First-principles data

Within r²SCAN+SOC, a Si_Al center in Co3PtAl4 [P4/mmm] (1 in every 16 substituted) (remark: doubtful: it includes the strain energy of another functional's geometry) is found to have a substitution energy of 0.6 eV.
A B_S center (site 3 of 3) in Pt2S3 [C2/m] (1 in every 18 substituted) was studied in rVV10, where its substitution energy equals 1.2 eV.
Within r2SCAN, an As_Sn center in Pb3SnO6 [R-3] (1 in every 4 substituted) (remark: doubtful) is found to have a substitution energy of 1.9 eV.
Within WC, a Cd_Zn center in ZnTiSiO5 [Cc] (1 in every 4 substituted) (remark: doubtful: it includes the strain energy of another functional's geometry) is found to have a substitution energy of 0.6 eV.
Within LDA, a Ge_Si center in VSi2 [I4/mmm] (1 in every 18 substituted) (remark: doubtful: it includes the strain energy of another functional's geometry) is found to have a substitution energy of 0.6 eV.
Within PBEsol, a Mg_Ga center in In2GaP2As [I-4m2] (1 in every 5 substituted) is found to have a substitution energy of 0.2 eV.
Within r2SCAN, Ni substituting for Fe in Sc2FeCo3 [R-3m] (1 in 4) is found to have a substitution energy of 0.0 eV.
A P_S center (next to 1 Co and 3 Cr) in Cr4CoGaS8 [F-43m] (1 in every 32 substituted) was studied in r²SCAN+rVV10 (remark: doubtful: it includes the strain energy of another functional's geometry), where its substitution energy equals 0.9 eV.
Cs substituting for K in K2LiScCl6 [I4/m] (1 in 10) was studied in HSE06, where its substitution energy equals -0.1 eV.
A Cs_K center in K2AuMnBr6 [P-1] (1 in every 6 substituted) was studied in PET-OMat-S (machine-learned potential), where its substitution energy equals -0.3 eV.
Within r2SCAN, O substituting for N (site 1 of 2) in ScZr5N6 [C2/m] (1 in 18) is found to have a substitution energy of -1.6 eV.
A Ba_Cs center (8-fold site) in Cs3MnH5 [I4/mcm] (1 in every 12 substituted) was studied in LDA (remark: doubtful: it includes the strain energy of another functional's geometry), where its substitution energy equals -0.8 eV.
Within PBEsol, Fe substituting for W in ZrNbW4 [F-43m] (1 in 16) is found to have a substitution energy of 0.2 eV.
Within LDA, a Hf_Sc center in MgSc2Al9 [P4/mmm] (1 in every 8 substituted) (remark: doubtful: it includes the strain energy of another functional's geometry) is found to have a substitution energy of 0.3 eV.
Within r²SCAN+SOC, Mo substituting for Au in A15 V3Au [Pm-3n] (1 in 8) is found to have a substitution energy of -0.1 eV.
A Rb_Ba center (5-fold site) in Ba5Al6 [P-6m2] (1 in every 15 substituted) was studied in LDA (remark: doubtful: it includes the strain energy of another functional's geometry), where its substitution energy equals 1.1 eV.
Within SevenNet-l3i5 (machine-learned potential), Mo substituting for Cd in zinc-blende CdTe [F-43m] (1 in 16) is found to have a substitution energy of 3.4 eV.
A Zn_Mn center in Sr3MnN3 [Cmcm] (1 in every 4 substituted) was studied in SevenNet-l3i5 (machine-learned potential), where its substitution energy equals 1.1 eV.
A Bi_Ti center in B2 TiCo [Pm-3m] (1 in every 16 substituted) was studied in PET-OMat-S (machine-learned potential), where its substitution energy equals 1.6 eV.
Within MS1, a Pd_Ag center (site 2 of 3) in Ag3Cu5 [P4mm] (1 in every 12 substituted) (remark: doubtful: it includes the strain energy of another functional's geometry) is found to have a substitution energy of -0.5 eV.
Within HSE06, an O_S center in stannite Ag2ZnSnS4 (1 in every 16 substituted) (remark: doubtful: it includes the strain energy of another functional's geometry) is found to have a substitution energy of -0.5 eV.
Within r²SCAN-L, a Bi_Pb center (next to 6 Te) in Pb5STe4 [C2/m] (1 in every 15 substituted) (remark: doubtful: it includes the strain energy of another functional's geometry) is found to have a substitution energy of 1.3 eV.
Within MACE-MPA-0 (machine-learned potential), an In_Mg center (site 2 of 2) in Mg2ZnSn5O8 [Pmm2] (1 in every 4 substituted) (remark: doubtful: it includes the strain energy of another functional's geometry) is found to have a substitution energy of 2.7 eV.
Within r2SCAN, a S_O center (site 5 of 6) in MgZnSnO4 [Cm] (1 in every 16 substituted) is found to have a substitution energy of 3.3 eV.
A Mo_Fe center in FeSi [Pm-3m] (1 in every 16 substituted) was studied in PBEsol, where its substitution energy equals 1.7 eV.
A N_Te center in Nb5Te4 [I4/m] (1 in every 12 substituted) was studied in r²SCAN+SOC, where its substitution energy equals 0.2 eV.
Within SG4, Mg substituting for Rh in Ti2Rh [I4/mmm] (1 in 9) is found to have a substitution energy of 2.6 eV.
Re substituting for Mo in β-MoB2 [R-3m] (1 in 8) was studied in LDA (remark: doubtful: it includes the strain energy of another functional's geometry), where its substitution energy equals 0.7 eV.
Within WC, Ti substituting for Zr in Sr2ZrAlO6 [Fm-3m] (1 in 4) (remark: doubtful: it includes the strain energy of another functional's geometry) is found to have a substitution energy of 0.3 eV.
A Br_Se center in HfSnS3Se [P-1] (1 in every 4 substituted) was studied in rVV10, where its substitution energy equals -0.4 eV.
Within PET-OMat-S (machine-learned potential), a Cl_Br center in CsBrF6 [R-3m] (1 in every 4 substituted) is found to have a substitution energy of 2.4 eV.
Within r2SCAN, a Rh_Ir center in LaCuIrGe2 [I-4m2] (1 in every 5 substituted) is found to have a substitution energy of -0.3 eV.